PET-OMat-S (machine-learned potential) run on face-centered cubic nickel finished: bulk elastic modulus = 207 GPa [observed: bulk modulus = 177 GPa (298 K)]
DFT (PBEsol) run on cubic Al3Mn in Pm-3m finished: bulk elastic modulus = 117 GPa
MACE-MPA-0 (machine-learned potential) run on GeBiSbTe4 in C2/m finished: bulk elastic modulus = 39 GPa
PET-OMat-S (machine-learned potential) run on rhombohedral MoSiC2 in R3m finished: bulk elastic modulus = 202 GPa